Compound, Symmetry, System, lab value, Theory, Result
GeSi4, Imma, -, -, DFT (PBE), harmonic mean of the directional hole effective masses 0.192 m_e
CuCo3, "P4/mmm, No. 123", -, -, PET-OMat-S (machine-learned potential), volume per atom 11.1 Å^3/atom
tetragonal strontium stannate, "I4/mcm, No. 140", "uniaxial strain ∥ [001]: +2.25%, transverse dimensions constant", -, DFT (PBEsol), electron effective mass m* 0.29 m_e
PtSnS, P213, +2.25% shear strain between [110] and [001], -, HSE06@PBE, theoretical band-gap energy 1.03 eV
CuZrHfP, "P21/m, No. 11", -, -, MACE-MPA-0 (machine-learned potential), ΔHf -0.82 eV atom⁻¹
cubic SrTiO3, Pm-3m, -, "smallest direct gap = 3.75 eV (cubic perovskite, Γ-Γ)", PBEsol0, theoretical direct band gap 4.279 eV
BaSrTi2O6, P4/mmm, -, "Ba0.5Sr0.5TiO3 (alloy, Pm-3m): optical gap = 3.05 eV (film, spin-coated at 5500 rpm on Si(100), annealed 850 C, reflectance Tauc plot)", rSCAN, theoretical band-gap energy 2.31 eV
antimony sulfide iodide, "Pnma, No. 62", shear strain of +1.5% between the [010] and [100] directions, -, PBE+D3(BJ), harmonic mean of the directional hole effective masses 0.528 m_e; E_strained − E_unstrained 0.218 meV atom⁻¹; shear stress σs 0.165 GPa
MgZnSc4O8, F-43m, -, -, PBE+U, harmonic mean of the directional hole effective masses 1.088 m_e
PbB2GeO6, R-3, -1% biaxial strain in the (0001) plane, -, DFT (PBE), E_strained − E_unstrained 1.973 meV atom⁻¹; half-trace of the in-plane stress tensor (compression negative) -2.593 GPa
Mo5WN6, "C2/m, No. 12", uniaxial [010] strain of +1%, -, PET-OMAD-S (machine-learned potential), volume per atom 9.8 Å^3/atom
AlGaZnO4, "Imma, No. 74", +2.4% (001) biaxial strain, -, DFT (PBEsol), largest Ga–ligand distance in the first coordination shell 2.009 Å; strain perpendicular to the (001) plane -2.667 %
Rb4KNaAu2O2, P4/mmm, -1.5% biaxial strain in the (001) plane, -, DFT (PBEsol), E_strained − E_unstrained 2.182 meV atom⁻¹; half-trace of the in-plane stress tensor (compression negative) -0.733 GPa
MoS3, -, "sheet, +1.5% uniaxial strain along a shortest lattice vector, other dimensions held", -, DFT (PBE), nearest-neighbor distance averaged over all atoms 2.198 Å; shortest S–neighbor distance in the first coordination shell 2.114 Å; largest S–ligand distance in the first coordination shell 2.863 Å
TlMn2Sb2, "Iba2, No. 45", -, -, DFT (PBE), net spin moment 0.00 μB per atom
NbTaO5, "Pm, No. 6", uniaxial [001] strain of -2%, -, DFT (PBEsol), electron effective mass m* 0.69 m_e
Mg2MnGaO5, Ima2, -, -, PBE+U, net spin moment 0.00 μB per atom
Be2MgZn2O5, Cm, +3% biaxial strain in the (001) plane, -, HSE06@PBE, theoretical band-gap energy 4.20 eV
Bi5Zr4P3, "Pm, No. 6", -, -, PET-OMat-S (machine-learned potential), ΔHf -0.46 eV atom⁻¹
MnSn2, I4/mcm, -1.5% biaxial strain in the (100) plane, -, LAK, net spin moment 0.85 μB per atom
c-boron arsenide, -, P = 3 GPa, "BAs (F-43m) at ambient pressure: smallest direct gap = 4.12 eV (298 K, ellipsometry)", DFT (LDA), theoretical direct band gap 3.291 eV
ordered Hg0.5Zn0.5Te, "R3m, No. 160", -, -, DFT (LDA), a-axis lattice constant 4.403 Å; c lattice constant 21.64 Å; D_calc 7.146 g/cm³; nearest-neighbor distance averaged over all atoms 2.654 Å
ordered Hf0.5Zr0.5O2, "P-4m2, No. 115", uniaxial [001] strain of +1.6%, -, SevenNet-l3i5 (machine-learned potential), volume per atom 11.7 Å^3/atom
copper gallium oxide, "P3m1, No. 156", -, -, LDA+U, net spin moment 0.03 μB per atom